| Formula | Space group | Theory | Result |
|---|---|---|---|
| TaC2O6 | P-1 | r2SCAN+rVV10 | formation energy -1.91 eV/atom |
| Ca$_{2}$RhSi | Pmc2$_{1}$ | r2SCAN | density 3.82 g/cm³; energy above competing phases 21 meV/atom; cohesive energy 4.25 eV/atom; states at Fermi level 0.35 per eV per atom |
| NbP$_{2}$Se$_{7}$ | Cmce | r2SCAN+rVV10 | magnetic moment 0.00 μB/atom |
| ScSb$_{3}$Te$_{6}$ | P$\bar{1}$ | r2SCAN+rVV10 | formation energy -0.45 eV/atom |